DFT results

[r²SCAN] CaCu₃Mn₃RuO₁₂ (R3̄): site magnetic moment (max.) = 2.43 μ_B, magnetisation μ0M = 0.51 T, magnitude of the spin polarisation P at the Fermi energy = 30 %, magnetic energy difference ΔE = E_other − EFM (lowest-energy other order) = 8 meV per magnetic atom
[r²SCAN] tetragonal La2CoO4 (I4/mmm): incompressibility = 157 GPa
[r²SCAN] ZrMnSi (Pnma), (1 0 1) surface plane (remark: on (101), with the saddle 0.42 eV below the gas): Ea(NH₃(g) dissociative adsorption, r2SCAN) = 0.00 eV
[the study of doping limits (r2SCAN, against HSE06's band edges)] Ga2Si2O7 (P21/c): depth of the n-type pinning level below the bottom of the conduction band = 0.50 eV, p-type pinning level E_pin − E_VBM = 1.33 eV
[r2SCAN+U] Li₃Mn₃Ti₂O₁₀ (C2/m): modulus of rigidity (G) = 53 GPa, elastic modulus = 132 GPa
[the study of adsorption in HSE06+D4 (starting from r2SCAN+rVV10's structures)] Na₂LaCu₂Te₄ (C2/m), (0 0 1) surface plane: adsorption energy of hydrogen from HSE06 with the D4 dispersion correction = 0.27 eV
[r²SCAN] Tb₂Ir₂Si (C2/c), (1 0 0) surface plane: surface energy = 1.54 J m⁻²
[the study of a defect (r2SCAN, along one configuration coordinate)] CuCdGaS3 (Cm), Ag on Cd's site: room-temperature linewidth of the acceptor emission band = 0.15 eV
[r2SCAN+rVV10] Ag₃SeF₂ (P2₁/c): formation energy = -0.80 eV atom⁻¹
[r²SCAN] Zr₂Co₃Si₅ (Ibam), (1 0 1) surface plane: WF = 4.40 eV
[r2SCAN+rVV10] Mg₃Hg₁₂RuS₁₆ (Fmm2): theoretical band-gap energy = 0.00 eV
[r2SCAN+rVV10] Dy₃Sb₂Te (Immm), (0 1 0) surface plane: WF = 3.30 eV
[a fit to the RPA's screening (on r2SCAN's bands)] Cs₂TiW₃O₁₂ (R3̄m): range-separation parameter = 1.29 Å⁻¹
[r²SCAN] Ni₁₄ZnSi (I4/mmm): modulus of rigidity (G) = 91 GPa, elastic modulus = 239 GPa
[r²SCAN] YGeO (P4/nmm): formation energy = -2.33 eV atom⁻¹
[r²SCAN] Zr3As (P42/n), (111) surface: WF = 3.66 eV
[r2SCAN+rVV10] LiCu₃TiSe₄ (P4̄3m): formation energy = -0.80 eV atom⁻¹
[HSE] FeTa2O6 (P42/mnm): theoretical smallest valence-to-conduction band separation at the same k-point = 2.50 eV
[r²SCAN] Rh₇Zn (Fm3̄m): energy cost of the most favourable interchange of two atoms of different species = 0.42 eV
[r²SCAN] Cu4ZrS4 (I-42m): energy cost of the most favourable interchange of two atoms of different species = 1.28 eV
[r²SCAN] NbMnSi (P6̄2m), (112̄1) surface plane (remark: on the MnSi side of (11−21), with the saddle 0.59 eV below the gas): Ea(H₂(g) dissociative adsorption, r2SCAN) = 0 eV
[r²SCAN] Y₁₅MoO₁₈(O₂)₇ (Cm) (remark: the magnetic order is undecided): site magnetic moment (max.) = 0.41 μ_B, magnetisation μ0M = 0.02 T, magnetic energy difference ΔE = E_other − EFM (lowest-energy other order) = 0.0 meV per magnetic atom
[r²SCAN] ScTi₂N₂ (C2/m): formation energy = -1.68 eV atom⁻¹
[DD-r2SCANH with spin-orbit coupling] BaBiO(BO₃) (Pnma): bandgap difference (lowest direct − fundamental, DD-r2SCANH) = 0.15 eV